We ran r²SCAN+rVV10 on cubic K$_{4}$Al$_{4}$Sn$_{19}$ (I$\bar{4}$3m) and found that its total magnetic moment per atom is 0.00 Bohr magnetons per atom. When AcIn3 (P63/mmc) is calculated with r²SCAN+rVV10, the total magnetic moment per atom is 0.00 Bohr magnetons per atom. We ran r²SCAN+rVV10 on triclinic Al$_{5}$O$_{6}$(NO$_{2}$)(OH)$_{2}$ (P$\bar{1}$) and found that its total magnetic moment per atom is 0.00 Bohr magnetons per atom. When ZnInAlS4 (Imma) is calculated with r²SCAN+rVV10, the total magnetic moment per atom is 0.00 Bohr magnetons per atom.